r2SCAN with semicore states gives an O atom (bonded to 1 In, 1 Ga and 1 Zn at 1.94 to 2.19 Å) in InGaZnO4 (amorphous, low density, 5.53 g/cm³) (quenched, defect-free, sample ID 2) (remark: such values missed their lab check; a learned potential made the glass) a quadrupole coupling C_Q of ¹⁷O of -3.69 MHz.
r2SCAN+rVV10 predicts that the reaction [C5H14NSi]* + Mo(NtBu)2(NMe2)2 → NMe2* + [C5H14NSi]Mo(NtBu)2(NMe2)* (Mo(NtBu)2(NMe2)2 = bis(tert-butylimido)bis(dimethylamido)molybdenum) at a full inhibitor layer of (dimethylamino)trimethylsilane (bound by SiMe3(NMe2) → SiC5H14N* + ½ H2; 2.0 per nm²) on bare W(110) surface (supercell area of 1.48 nm²) has a Bader charge of the reacting W atom at the transition state of 0.26 e and a Bader charge of the reacting Mo atom at the transition state of 2.04 e.